First-principles data

Crystal & Space group & System & Functional & Remark & Result \\
\hline
NiCoFe$_2$ & P2/m, No. 10 & (100) in-plane biaxial strain of -2.4% & AM05 & - & density of electronic states g(E) within roughly 0.2 eV on either side of the Fermi level 1.019 states/eV per atom; near-E$_F$ spin polarization -67.44 %; maximum local spin moment 2.567 Bohr magnetons \\
Ga2In2AsSb3 & Pm & - & PBEsol & - & density of electronic states g(E) within roughly 0.2 eV on either side of the Fermi level 0.076 states/eV per atom \\
Ni$_4$PdPt & R$\bar{3}$m, No. 166 & - & rSCAN & - & density of electronic states g(E) within roughly 0.2 eV on either side of the Fermi level 1.430 states/eV per atom; near-E$_F$ spin polarization -61.33 %; maximum local spin moment 0.861 Bohr magnetons \\
Nb$_2$BiGe$_2$Sb & P4mm, No. 99 & (100) in-plane biaxial strain of -0.8% & LDA & - & density of electronic states g(E) within roughly 0.2 eV on either side of the Fermi level 0.282 states/eV per atom \\
hcp Tc & P6$_3$/mmc, No. 194 & - & r2SCAN & - & density of electronic states g(E) within roughly 0.2 eV on either side of the Fermi level 0.939 states/eV per atom; average band velocity magnitude at E$_F$ 5.249 10⁵ m/s \\
Ge$_2$SbGaTe$_5$ & P3m1, No. 156 & (0001) in-plane biaxial strain of +1.2% & r2SCAN & doubtful: the k-mesh, or the interpolation on it, may be too coarse & density of electronic states g(E) within roughly 0.2 eV on either side of the Fermi level 0.202 states/eV per atom \\
IrBC & P6$_3$mc, No. 186 & - & PBEsol & - & density of electronic states g(E) within roughly 0.2 eV on either side of the Fermi level 0.439 states/eV per atom \\
CaCuP & P63/mmc & - & PBEsol & - & density of electronic states g(E) within roughly 0.2 eV on either side of the Fermi level 0.166 states/eV per atom \\
AuPd$_2$AgSb$_2$ & P3m1, No. 156 & - & MS2 & - & density of electronic states g(E) within roughly 0.2 eV on either side of the Fermi level 0.425 states/eV per atom \\
B2 HfCo & - & - & PW91 & - & density of electronic states g(E) within roughly 0.2 eV on either side of the Fermi level 1.021 states/eV per atom; average band velocity magnitude at E$_F$ 3.519 10⁵ m/s \\
B2 NbRu & Pm-3m & on the lattice of HfRu & LDA & - & density of electronic states g(E) within roughly 0.2 eV on either side of the Fermi level 1.646 states/eV per atom; average band velocity magnitude at E$_F$ 3.110 10⁵ m/s \\
RhLaAs & I4$_1$md, No. 109 & - & r2SCAN & - & density of electronic states g(E) within roughly 0.2 eV on either side of the Fermi level 0.506 states/eV per atom \\
BiFeS3 & R3m & at 2 GPa & revPBE & - & density of electronic states g(E) within roughly 0.2 eV on either side of the Fermi level 0.645 states/eV per atom; near-E$_F$ spin polarization -51.14 %; maximum local spin moment 2.346 Bohr magnetons \\
alpha-Ga & - & - & RPBE+D3 & - & density of electronic states g(E) within roughly 0.2 eV on either side of the Fermi level 0.215 states/eV per atom \\
Bi$_4$Ga$_4$CdCu & C222, No. 21 & under an applied pressure of 4.5 GPa & PBE & - & density of electronic states g(E) within roughly 0.2 eV on either side of the Fermi level 0.426 states/eV per atom \\
W$_2$Te & P$\bar{3}$m1, No. 164 & - & r2SCAN & - & density of electronic states g(E) within roughly 0.2 eV on either side of the Fermi level 0.808 states/eV per atom \\
Ni$_2$Ti$_2$NbSi$_3$ & Pm, No. 6 & - & PBEsol & - & density of electronic states g(E) within roughly 0.2 eV on either side of the Fermi level 0.857 states/eV per atom \\
LiAu2 & P-3m1 & - & PBE+D3 & - & density of electronic states g(E) within roughly 0.2 eV on either side of the Fermi level 0.236 states/eV per atom; average band velocity magnitude at E$_F$ 13.80 10⁵ m/s \\
InPdAu$_2$ & P4/mmm, No. 123 & (001) in-plane biaxial strain of -2% & PW91 & - & density of electronic states g(E) within roughly 0.2 eV on either side of the Fermi level 0.412 states/eV per atom; average band velocity magnitude at E$_F$ 7.289 10⁵ m/s \\
HfMoCN & R3m & - & PBEsol & - & density of electronic states g(E) within roughly 0.2 eV on either side of the Fermi level 0.395 states/eV per atom; average band velocity magnitude at E$_F$ 5.109 10⁵ m/s \\
MoTiN$_2$ & P6$_3$/mmc, No. 194 & (0001) plane strained biaxially by -3%, remaining dimensions unchanged & PBEsol & - & density of electronic states g(E) within roughly 0.2 eV on either side of the Fermi level 0.566 states/eV per atom \\
GaB3As4 & R3m & - & LDA & - & density of electronic states g(E) within roughly 0.2 eV on either side of the Fermi level 0.077 states/eV per atom \\
hcp Fe & - & (0001) in-plane biaxial strain of +1% & PBEsol & - & density of electronic states g(E) within roughly 0.2 eV on either side of the Fermi level 1.218 states/eV per atom; average band velocity magnitude at E$_F$ 3.694 10⁵ m/s; E$_{strained}$ − E$_{unstrained}$ 4.059 meV atom⁻¹; mean in-plane stress σ$_∥$ (positive = tensile) 6.599 GPa \\
Ni$_3$Fe$_3$Se$_4$ & Cm, No. 8 & - & PBE & - & density of electronic states g(E) within roughly 0.2 eV on either side of the Fermi level 0.910 states/eV per atom; near-E$_F$ spin polarization -43.99 %; maximum local spin moment 2.621 Bohr magnetons \\